Calculated properties

revPBE+D3(BJ) predicts that ZnSiN2 (P3m1) has an electron effective mass of 0.25 m_e.
mBJ gives PbSi5N8 (R-3m) an electron effective mass of 0.33 m_e.
LDA gives VSnS$_{2}$Se$_{2}$ (P3m1, trigonal) a magnetic moment of 0.2 μB/atom.
PBE predicts that β-Sn$_{3}$N$_{4}$ (P6$_{3}$/m, hexagonal) (remark: without LO-TO splitting) has a highest zone-center phonon of 730 cm-1.
PBE gives Pd$_{3}$GaBiS$_{2}$ (R-3m, rhombohedral) (+3% biaxial strain in the (10-10) plane) a lattice constant c of 14.97 Å, a density of 7.864 g/cm³, a mean distance to the nearest neighbour of 2.531 Å, a shortest distance from Bi to its first shell of neighbours of 2.949 Å, a longest distance from Bi to its first shell of neighbours of 3.006 Å and a strain normal to the (10-10) plane of -3.018 %.
PBE+D3(BJ) gives cubic LaAlO$_{3}$ (+3% biaxial strain in the (111) plane) a theoretical smallest direct gap of 3.398 eV. In experiments on unstrained LaAlO3 (perovskite, R-3c), the band gap is 5.6 eV.
r2SCAN gives SnSi$_{5}$Ge$_{6}$ (Pm, monoclinic) a shortest distance from Si to its first shell of neighbours of 2.362 Å and a longest distance from Si to its first shell of neighbours of 2.452 Å.
PET-MAD-S 1.6 (machine-learned potential) gives TiTa$_{2}$Nb$_{3}$N$_{6}$ (P3m1, trigonal) (-0.8% biaxial strain in the (0001) plane) a volume of 11 Å³/atom.
PBE predicts that SiGe (I-4m2, tetragonal) (on the lattice of SiSn) has a mean distance to the nearest neighbour of 2.788 Å and a mean distance from the Ge site to its 6 nearest neighbours of 2.874 Å.
SevenNet-0 (machine-learned potential) gives Ni$_{8}$SiGe$_{7}$ (Pm, monoclinic) a shear modulus (Hill average) of 31.35 GPa and a Young's modulus (Hill average) of 87.33 GPa.
PBE predicts that InAuSb$_{2}$ (P3m1, trigonal) (on the lattice of InGaSb2) has a mean distance to the nearest neighbour of 2.746 Å and a mean distance from the Au site to its 4 nearest neighbours of 2.722 Å.
MACE-MPA-0 (machine-learned potential) predicts that CrMn$_{3}$Te$_{4}$ (C2/m, monoclinic) has a volume of 24 Å³/atom.
PBEsol gives AgCaP (P-62m, hexagonal) a theoretical band gap of 0.0 eV.
rev-vdW-DF2 predicts that YAl5N6 (C2/m) (remark: doubtful: it includes the strain energy of another functional's geometry) has a formation energy of -1.4 eV/atom.
HSE06@PBE predicts that K$_{2}$TaNbO$_{6}$ (P4/mmm, tetragonal) (at 10 GPa) has a theoretical smallest direct gap of 3.933 eV.
PBE predicts that KRbAl$_{2}$Ge$_{2}$O$_{8}$ (P3, trigonal) (+2% biaxial strain in the (0001) plane) has a theoretical smallest direct gap of 3.573 eV.
PET-MAD-S 1.6 (machine-learned potential) predicts that Zr2Ti2Hf3Si5 (C2) (at 1.5 GPa) has a volume of 18 Å³/atom.
LDA predicts that SnF$_{4}$ (I4/mmm, tetragonal) (-1.6% biaxial strain in the (001) plane) has an electron effective mass of 0.53 m_e.
SevenNet-l3i5+D3(BJ) (machine-learned potential) predicts that In3AlP2Sb2 (R3m) (-1% uniaxial strain along [11-20]) has an energy relative to the unstrained cell of 0.496 meV/atom and a uniaxial stress, positive in tension of -0.560 GPa.
LDA+SOC gives rock-salt PbSe (Fm-3m) (remark: doubtful: the gap is so narrow that the bands may be crossed or inverted) a theoretical band gap of 0.1 eV. As measured, it has a band gap of 0.27 eV (cubic, 300 K).
PBEsol predicts that RbSn2AsBr2 (P-6m2, No. 187) has a formation energy of -0.8 eV/atom.
rev-vdW-DF2 predicts that AgBS$_{2}$ (Pmc2$_{1}$, orthorhombic) has a volume of 19 Å³/atom.
PBEsol predicts that Li$_{7}$TaO$_{6}$ (R3, rhombohedral) (-0.75% uniaxial strain along [1-100]) has a mean transverse strain of 0.209 %.
PBEsol gives a sheet of Bi2SSeTe (remark: doubtful) an electron affinity of 5.0 eV.